First-principles data

DFT-HSE06 run on BiAlO3 (P4mm), at 20 GPa finished: calculated direct band gap = 3.417 eV